{"formula": "MFM capacitor at V = 0 (film: Pca21 Hf0.5Zr0.5O2 (001), both electrodes: Mo (110))", "case": "8 cation planes thick, ordered alloy, bcc Mo strained to fit the film, abrupt single-domain model, polarization counted from cubic fluorite, with Zr in place of all the outermost cations at its top interface, at the bottom electrode", "xc": "RPBE on r2SCAN+rVV10 geometries", "remark": "the same calculation in r2SCAN+rVV10 missed its lab check; includes any change in the interface's bonding", "change in electron Schottky barrier height on polarization reversal (P away from minus toward the electrode) [eV]": 0.13}